Calculated properties

Compound	Symmetry	Case	Method	Result
Al$_{6}$MoTi	#123	(110)-oriented surface	r²SCAN	WF 4.1 eV
Tl$_{4}$LiF$_{5}$	#87	-	r²SCAN	density 8.38 g/cm³; energy relative to competing phases 11 meV/atom; E$_{coh}$ per atom 3.56 eV atom⁻¹
lithium bichromate (Li$_{2}$Cr$_{2}$O$_{7}$)	#15	-	r²SCAN	density 2.68 g/cm³; energy relative to competing phases -8 meV/atom; E$_{coh}$ per atom 4.70 eV atom⁻¹
ZnCsP	#194	-	QSGW with the vertex	E$_{g}$ (QSGW with vertex corrections) 1.52 eV; smallest direct gap in vertex-corrected quasiparticle self-consistent GW 1.88 eV